| formula | space group | case | method | near-Fermi-level density of states (DOS, window half-width ≈ 0.4 eV) [states/eV per atom] |
|---|---|---|---|---|
| CGeSi2 | P-4m2 | neutral fluorine interstitial, 32-atom supercell | SCAN | 0.167 |